Calculated properties

Within AM05, zirconium at the barium position (ZrBa) (site 2 of 2) in Cu<sub>4</sub>Ba<sub>3</sub>P<sub>4</sub> (P-3m1) (1 out of 9) is found to have a density of states within about 0.4 eV of the Fermi level of 0.364 states/eV per atom. Within DFT-PBEsol, AlPtCoTi (I-4m2) is found to have a bulk modulus of 206 GPa. Within DFT-HSE06, ordered PbS<sub>0.5</sub>Se<sub>0.25</sub>Te<sub>0.25</sub>(10-10) surface (R-3m) (6.2 Å slab) is found to have an electron affinity of 4.04 eV. Within DFT-r2SCAN, a neutral titanium vacancy defect (VTi) in Ti<sub>2</sub>Mg<sub>2</sub>CaO<sub>7</sub> (Imm2) (24-atom supercell) is found to have a mean outward shift of the defect site's first shell of neighbours of 0.103 Å and a largest shift of a host atom of 0.857 Å. NiPtO3 (R-3) was studied in r²SCAN+rVV10 (remark: not the ground state), where its largest spin moment on one atom equals 1.632 μB. CuNi<sub>3</sub>(100) surface (Imm2) (3.7 Å slab) was studied in DFT-PBEsol, where its mean distance to the nearest neighbour equals 2.334 Å, its distance between the film's outermost nuclei equals 2.428 Å and its shortest distance between two atoms equals 2.249 Å. Within DFT (LDA), a neutral sulfur vacancy defect (Va<sub>S</sub>) (next to 2 In, 1 Mg and 1 V) in In<sub>3</sub>VMg<sub>2</sub>S<sub>8</sub> (R-3m) (28-atom supercell) is found to have a density of states within about 0.4 eV of the Fermi level of 0.251 states/eV per atom, a spin polarisation near the Fermi level of 81.49 %, a net spin moment of the cell of 5.597 μB and a largest spin moment on one atom of 2.784 μB. Within DFT-PBEsol, a film with its surfaces parallel to the (11-20) planes of GaRhCaSr (approximately 11 Å thick, indexed in the ordered unit cell, with Sn on the outermost Ga sites) is found to have a density of states within about 0.2 eV of the Fermi level of 0.869 states/eV per atom.